First-principles data

PrOsPO (space group No. 129); DFT-r2SCAN; ħω_p (intraband, unscreened): 2.99 eV; lowest of the three principal unscreened plasma energies: 0.37 eV; lowest plasmon excitation energy: 16.51 eV; opaque-surface solar absorptance α_sol: 63 %; visible transmittance T_vis at a film thickness of 10 nm: 32 %; width of the hyperbolic frequency range: 0.44 eV